1. surface reaction CH₃CH₂OH* + F* ⟶ CH₃CH₂O* + HF* on the W(110) slab: r²SCAN+rVV10//rev-vdW-DF2 (remark: not checked against measurements) ΔE of reaction with adsorbates at infinite separation 0.09 eV
2. gas-phase reaction MoF₂(NH₂)⁻ → MoF(NH₂) + F⁻: ωB97M-V//ωB97X-D3(BJ) (remark: not checked against measurements; a ground state's spin is unsure) 0 K dissociation energy 2.96 eV
3. amorphous Si₃N₄ with 4.3 NH₂ and 4.3 NH per 100 Å² of surface, reaction Ru(tmm)(CO)3 → Ru(tmm)(CO)2* + CO (Ru(tmm)(CO)3 = tricarbonyl(trimethylenemethane)ruthenium) at a full inhibitor layer of methanesulfonic acid (bound by MeSO3H + NH2* → CH3SO3* + NH3; 3.4 per nm²), less one molecule per cell,, 1.16 nm² cell: ωB97M-V//r²SCAN+rVV10 (remark: not checked against measurements; its edge-sharing tetrahedra may be unusually reactive; one patch of a glass that a learned potential made; the slab has a lower form) energy of the adsorbed products relative to the separated reactants 0.20 eV, E(separated products) − E(separated reactants) 0.39 eV
4. Si [Fd-3m], in shear on (110) along [1-10], other stresses relaxed: r²SCAN strain normal to the shear plane at 21% shear strain -2.2 %, strain normal to the shear plane at 24.5% shear strain -3.1 %, strain normal to the shear plane at 28% shear strain -4.2 %, strain normal to the shear plane at 31.5% shear strain -5.4 %, strain normal to the shear plane at 35% shear strain -6.8 %, strain normal to the shear plane at 38.5% shear strain -8.4 %
5. ZnInGaO4 [R3m], Nb on Ga's site, ordered model, charge +2: GGA-PBEsol (remark: its small supercell probably lowers the symmetry) interatomic separation r(Nb-O) for the 3 O atoms closest to Nb 1.88 Å, Nb–O bond-stretching force constant (3 nearest O neighbours) 18.4 eV/Å², niobium–oxygen separation for the 4th to 5th closest neighbouring oxygen atoms 1.98 Å, Nb–O stretching force constant for the 4th to 5th nearest O atoms 8.0 eV/Å²
6. non-crystalline In–Ga–Zn oxide with [In]:[Ga]:[Zn] = 4:1:1, O atom (bonded to 2 In and 1 Ga at 1.89 to 2.12 Å), defect-free, quenched sample 2: HSE06 on r²SCAN geometries (remark: such values missed their lab check; a learned potential made the glass) ¹⁷O quadrupole coupling C_Q (eQV_zz/h) 5.50 MHz
7. α-cristobalite SiO₂(101) surface with a single-silanol density of 4.9 nm⁻², reaction O-H* + SiH(NMe2)3 → O-Si(NMe2)3* + H2 (first ligand exchange), 1.63 nm² cell: r²SCAN+rVV10 TS distance between the two H atoms that become bonded 0.96 Å, transition-state interatomic distance of the Si–O bond made in the reaction 1.99 Å, R(O-H) in the transition-state geometry, bond broken 1.25 Å, R(Si-H) in the transition-state geometry, bond broken 1.68 Å, lower bound on the imaginary frequency of the transition state 1006 1/cm
8. HfO2 [Pca21], interstitial H next to interstitial O, charge 0, spin 1/2, about C1 symmetry, nucleus: O with 2 O at 2.05 to 2.29 Å and 3 Hf at 2.08 to 2.22 Å, part of the defect and with the most spin: HSE (remark: this charge is never the stable one; the electron may be partly the host's own) spin-up minus spin-down p occupation in the atom's PAW sphere 0.472 electrons
9. bare TiN(100) surface, reaction MoOF4 → MoOF3* + F* at a full inhibitor layer of butanethiol (bound by BuSH → C4H9S* + ½ H2; 5.6 per nm²), less one molecule per cell,, 1.78 nm² cell, gas at 10 Pa: transition-state theory on optB88-vdW//r²SCAN+rVV10 (remark: not checked against measurements; from a constrained structure, not a true saddle; the inhibitors move aside, over an unknown barrier; the reference layer relaxed to a lower form; the top may be a constrained point on the way into the layer; with estimated vibrations) log10 k_r (reverse reaction, k_r in s⁻¹) at 400 °C 5.0
10. isolated Ru atom adsorbed on Mo(110) covered by two pseudomorphic Pd overlayers: transition-state theory on PBEsol with r²SCAN+rVV10's prefactor (remark: not checked against measurements; the adatom is metastable, as it's lower once it enters or rearranges the surface; the adatom is partly embedded, or the surface buckles under it; probably depends on the cell's size; the added element's arrangement is assumed) hop frequency per pathway in the easiest direction at 25 °C 0.048 s⁻¹, hop frequency per pathway in the easiest direction at 100 °C 29 s⁻¹, hop frequency per pathway in the easiest direction at 250 °C 43000 s⁻¹, hop frequency per pathway in the easiest direction at 400 °C 2.5e+06 s⁻¹
11. the reaction OCCHCO* → CHCO* + CO* on Ru(10-11): r²SCAN+rVV10//rev-vdW-DF2 (remark: the same calculation in rev-vdW-DF2 missed its lab check) activation barrier relative to the adsorbed reactant 1.06 eV
12. C₂H₃(g) dissociating to CH₂(g) and CH(g), parent molecule: vinyl radical: r²SCAN-D4//ωB97X-D3(BJ) (remark: not checked against measurements) bond cleavage energy at 0 K 7.12 eV
13. [Ga(C₂H₃N₃)₂(H₂O)₄]³⁺ in aqueous solution, octahedral, singlet, ligand bound by 2 ring N, protonated at ring N ×2; ligand, in any protonation state: 1,2,4-triazole: ωB97M-V/SMD//B3LYP-D4 with 12 explicit outer waters (remark: a structure keeps a stray imaginary mode) summed IAO partial charge of the outer waters 0.68 e
14. Sc in place of Ga paired with Sc in place of Ga at the 180° domain wall on (10-10) in wurtzite GaN, the zigzag inversion boundary IDB*, charge 0, defect at (0.333, 0.667, 0) and (-0.333, 0.333, -0.5) of the non-polar parent's cell, one defect per 99 Å² of wall: LDA on r²SCAN+rVV10 geometries (remark: not checked against measurements) domain-wall binding energy of the defect (positive = bound) 0.257 eV, magnitude of the defect energy difference between the two domains 0.000 eV
15. gas-phase dissociative ionization e⁻ + SiF3(NEtMe) → SiF3 + NEtMe⁺ (rearranged) + 2 e⁻: CCSD(T)//ωB97X-D3(BJ) (remark: not checked against measurements) thermochemical threshold at 0 K 9.80 eV
16. Cu (111), bare, reaction [C2H5S]* + HfCp(NMe2)3 → NMe2* + [C2H5S]Hf(C5H5)(NMe2)2 (HfCp(NMe2)3 = (cyclopentadienyl)tris(dimethylamido)hafnium) at a full inhibitor layer of ethanethiol (bound by EtSH → C2H5S* + ½ H2; 6.1 per nm²), 1.48 nm² cell: rev-vdW-DF2//r²SCAN+rVV10 (remark: not checked against measurements; a surface atom is drawn up, over an unknown barrier; the separated products may be too high) E(separated products) − E(separated reactants) 1.94 eV